crystal & symmetry & case & method & E_surf [J/m2] \\
\hline
tetragonal Ag3 Ba2 In1 Sn4 & P-4m2, No. 115 & (100) facet & DFT (r2SCAN) & 0.6 \\